Simulation summary

An ordered monolayer of the phosphonic acid C10H6F17O3P (R-PO(OH)2 → RPO3* + H2, R = 1H,1H,2H,2H-perfluorodecyl) on adsorbate-free Cu(111) surface (3.64 molecules per nm², 2 per cell) was studied in optB88-vdW on rev-vdW-DF2 geometries (remark: this kind of calculation missed its lab check; such changes were mostly too negative; noisy by about 0.05 eV), where its work function change upon coating equals 1.32 eV.

Within rev-vdW-DF2, an ordered monolayer of the thiol C12H26S (R-SH → RS* + H*, R = dodecyl, H* on a surface anion) on bare anatase TiO2(101) (3.45 molecules per nm², 2 per cell) (remark: this kind of calculation missed its lab check; such changes were mostly too negative; protons moved, so the layer isn't quite the equation's product) is found to have a ΔWF upon coating (vacuum-level offset, band bending not included) of -1.62 eV.

Within optB88-vdW on rev-vdW-DF2 geometries, an ordered monolayer of the carboxylic acid C13H26O2 (R-COOH → RCOO* + H*, R = dodecyl, H* on a surface anion) on bare monoclinic HfO₂(1̄11) substrate (4.58 molecules per nm², 2 per cell) (remark: this kind of calculation missed its lab check; such changes were mostly too negative) is found to have a ΔWF upon coating (vacuum-level offset, band bending not included) of -1.52 eV.

An ordered monolayer of the phosphonic acid C12H27O3P (R-PO(OH)2 → RPO3* + H2, R = dodecyl) on adsorbate-free W(110) surface (4.72 molecules per nm², 1 per cell) was studied in rev-vdW-DF2 (remark: this kind of calculation missed its lab check; such changes were mostly too negative), where its work function change upon coating equals -1.74 eV.

An ordered monolayer of the amine C4H11N (R-NH2 → RNH2*, R = butyl) on bare Ru(0001) (5.29 molecules per nm², 1 per cell) was studied in r²SCAN+rVV10 on rev-vdW-DF2 geometries (remark: this kind of calculation missed its lab check; such changes were mostly too negative), where its work function change upon coating equals -3.25 eV.

An ordered monolayer of the thiol C12H26S (R-SH → RS* + ½ H2, R = dodecyl) on adsorbate-free Ag(111) surface (5.56 molecules per nm², 2 per cell) was studied in rev-vdW-DF2 (remark: this kind of calculation missed its lab check; without the metal adatoms that real thiolates bind; such changes were mostly too negative), where its work function change upon coating equals -0.94 eV.

An ordered monolayer of the thiol C11H24S (R-SH → RS* + H*, R = undecyl, H* on a surface anion) on bare monoclinic WO3(001) (1.84 molecules per nm², 1 per cell) was studied in optB88-vdW on rev-vdW-DF2 geometries (remark: this kind of calculation missed its lab check; such changes were mostly too negative; protons moved, so the layer isn't quite the equation's product), where its ΔWF upon coating (vacuum-level offset, band bending not included) equals -1.16 eV.

An ordered monolayer of the amine C8H19N (R-NH2 → RNH2*, R = octyl) on adsorbate-free Co(0001) surface (4.76 molecules per nm², 1 per cell) was studied in rev-vdW-DF2 (remark: this kind of calculation missed its lab check; such changes were mostly too negative), where its work function change upon coating equals -2.98 eV.